## Ba2AgN (R3m)
DFT (PBEsol) results
min. optical phonon freq. at Γ (imag. as negative): 55.15 cm-1

## VTi3Zr2O2 (Imm2, orthorhombic), under uniaxial strain of -3.6% in the [010] direction, other dimensions fixed
PET-MAD-S 1.6 (machine-learned potential) results
min. optical phonon freq. at Γ (imag. as negative): 125.6 cm-1

## AuCa3N (Pm-3m, cubic)
DFT (PBEsol) results
min. optical phonon freq. at Γ (imag. as negative): 71.63 cm-1

## Nb5Cr (Cmmm)
PET-OMat-S (machine-learned potential) results
min. optical phonon freq. at Γ (imag. as negative): 118.2 cm-1

## Sn2SiC (P3m1, trigonal), -1% [0001] uniaxial strain
DFT-LDA results
min. optical phonon freq. at Γ (imag. as negative): 59.43 cm-1

## YFrTe2 (P63/mmc, hexagonal)
r2SCAN meta-GGA results
min. optical phonon freq. at Γ (imag. as negative): 28.11 cm-1
relative permittivity εr (electronic contribution, averaged over directions): 5.898
directionally averaged long-wavelength refractive index: 2.429
birefringence Δn (ne − no): -0.189

## copper chromium diselenide (R3m, rhombohedral), 15 GPa
r2SCAN meta-GGA results
min. optical phonon freq. at Γ (imag. as negative): 96.22 cm-1

## AlB6N4P3 (R3m), +1.5% biaxial strain in the (0001) plane
MACE-MPA-0 (machine-learned potential) results
min. optical phonon freq. at Γ (imag. as negative): 85.33 cm-1

## ordered Mg1.5Cd0.5Cu (P4/mmm, tetragonal)
DFT (PBEsol) results
min. optical phonon freq. at Γ (imag. as negative): 79.76 cm-1
basal-plane resistivity due to electron-phonon scattering at 300 K: 4.740 micro-ohm cm
phonon-induced electrical resistivity in the c direction at 300 K: 5.038 micro-ohm cm
electron-phonon coupling constant λ: 0.289
electron mean free path at 300 K: 19.83 nm

## GaNiPtZr (P-6m2, hexagonal)
HSE06 hybrid DFT results
min. optical phonon freq. at Γ (imag. as negative): 77.01 cm-1

## RhRuReGe (F-43m, cubic)
r2SCAN meta-GGA results
min. optical phonon freq. at Γ (imag. as negative): -158.0 cm-1

## LuMgNO (Pmma, orthorhombic)
DFT (PBEsol) results
min. optical phonon freq. at Γ (imag. as negative): 79.33 cm-1

## V2CAl (R-3m, rhombohedral)
DFT (PBEsol) results
min. optical phonon freq. at Γ (imag. as negative): 177.2 cm-1
basal-plane resistivity due to electron-phonon scattering at 300 K: 31.09 micro-ohm cm
phonon-induced electrical resistivity in the c direction at 300 K: 33.55 micro-ohm cm
electron-phonon coupling constant λ: 0.432
electron mean free path at 300 K: 4.041 nm
lab value: V2CAl (211 MAX phase, P63/mmc): resistivity 25 μΩ cm (300 K)

## Cd2TiO4 (C2/m)
DFT (PBEsol) results
min. optical phonon freq. at Γ (imag. as negative): -117.8 cm-1
relative permittivity εr (electronic contribution, averaged over directions): 6.424
directionally averaged long-wavelength refractive index: 2.534

## HfTi2AlB (P4/mmm), on the lattice of HfTi2InB
PET-OMat-S (machine-learned potential) results
min. optical phonon freq. at Γ (imag. as negative): 148.5 cm-1

## ZrPd2Sn (P63/mmc)
PET-OMAD-S (machine-learned potential) results
min. optical phonon freq. at Γ (imag. as negative): 66.41 cm-1